With rVV10, we obtain for WF$_{3}$ (C2/m, no. 12) (+1.6% biaxial strain in the (001) plane) an energy relative to the unstrained cell of 5.805 meV/atom and a mean in-plane stress, positive in tension of 4.613 GPa.

With rMS-RPBEl, we obtain for CuAg$_{2}$SbS$_{4}$ (I$\bar{4}$2m, no. 121) a calculated band gap of 0.00 eV.